DFT results

Calculations on PdNiAgIn2 (P3m1) (+0.75% biaxial strain in the (0001) plane) with PBEsol yield a density of states within about 0.2 eV of the Fermi level of 0.516 states/eV per atom, an energy relative to the unstrained cell of 1.234 meV/atom and a mean in-plane stress, positive in tension of 1.591 GPa.
With TPSS, we obtain for TaWSe4 (P-6m2) (+1.5% uniaxial strain along [11-20]) a density of states within about 0.2 eV of the Fermi level of 0.417 states/eV per atom.
With TPSS, we obtain for A15 Nb3Au a density of states within about 0.2 eV of the Fermi level of 1.456 states/eV per atom.
Calculations on TaWCo3Cu (R3m) (-0.5% biaxial strain in the (0001) plane) with LDA yield a density of states within about 0.2 eV of the Fermi level of 1.324 states/eV per atom, an energy relative to the unstrained cell of 1.023 meV/atom and a mean in-plane stress, positive in tension of -2.681 GPa.